Compound; Space group; Method; Formation energy from the elements [eV/atom]
Fe1 Ge2 O8 Ta1; No. 6; r²SCAN+U; -2.20